| crystal | system | theory | remark | result |
|---|---|---|---|---|
| transition state for diffusion of H into the stepped Ir(211) surface | adsorbed hydrogen at 9.6 atoms per nm² (7 per cell), only the most loosely bound atom going subsurface, between its most favorable sites on the surface and at most 2.15 Å below it | rev-vdW-DF2 | - | H height above the topmost atoms of the clean surface -1.43 Å; d_min(H–Ir) 1.71 Å; r(H···H) to the closest other H in the layer 2.66 Å; QTAIM charge of H -0.10 e |
| H adsorbed on Si-terminated IrSi(011) | axes b < a < c, 1.3 H atoms/nm², most stable site | rev-vdW-DF2 | - | H height above the topmost atoms of the clean surface 0.89 Å; d_min(H–Ir) 1.61 Å; QTAIM charge of H -0.06 e |
| one H atom filling a single Ni vacancy 0.5 Å beneath the Ni/Si-terminated (111) facet of NiSi | axes b < a < c, H sits at the side of the vacancy, whose formation is included | rev-vdW-DF2 | metastable, as the impurity lies lower away from the site | H height above the topmost atoms of the clean surface 0.18 Å; deviation of the hydrogen atom from the regular lattice position 1.49 Å; d_min(H–Si) 1.52 Å; QTAIM charge of H -0.60 e; max. host atom displacement 0.92 Å |
| subsurface H (interstitial) at stepped Mo(321) | hydrogen overlayer of 10.8 atoms/nm² (6 per cell), most loosely bound atom at its most stable interstitial site 2.15–4.3 Å deep, others left adsorbed | rev-vdW-DF2 | - | H height above the topmost atoms of the clean surface -4.85 Å; d_min(H–Mo) 1.84 Å; r(H···H) to the closest other H in the layer 6.09 Å; QTAIM charge of H -0.48 e |
| subsurface interstitial H under the Al/Ni-terminated NiAl(110) surface | the most weakly bound atom of an adsorbed layer of 10.0 H atoms/nm² (7 per cell), with the others left on the surface, most stable site 2.15 to 4.3 Å deep | rev-vdW-DF2 | - | H height above the topmost atoms of the clean surface -3.13 Å; d_min(H–Ni) 1.60 Å; r(H···H) to the closest other H in the layer 4.29 Å; QTAIM charge of H -0.60 e |
| atomic H on the Al/Rh-terminated RhAl(110) surface | the most weakly bound atom of an adsorbed layer of 10.6 H atoms/nm² (8 per cell), with the others left on the surface, most stable site | rev-vdW-DF2 | - | H height above the topmost atoms of the clean surface 1.18 Å; d_min(H–Rh) 1.64 Å; r(H···H) to the closest other H in the layer 2.09 Å; QTAIM charge of H -0.26 e |
| transition state for H diffusion into Cu(100) | H areal density 1.7 nm⁻², path endpoints: lowest-energy sites on the surface and up to 2.15 Å below it | rev-vdW-DF2 | - | H height above the topmost atoms of the clean surface -1.15 Å; d_min(H–Cu) 1.64 Å; QTAIM charge of H -0.19 e |
| transition state of hydrogen in-diffusion at the aluminum-terminated RuAl(100) surface | adsorbed hydrogen at 9.8 atoms per nm² (7 per cell), only the most loosely bound atom going subsurface, between its most favorable sites on the surface and at most 2.15 Å below it | rev-vdW-DF2 | - | H height above the topmost atoms of the clean surface -0.79 Å; d_min(H–Ru) 1.65 Å; d_min(H–Al) 1.78 Å; r(H···H) to the closest other H in the layer 2.17 Å; QTAIM charge of H -0.47 e |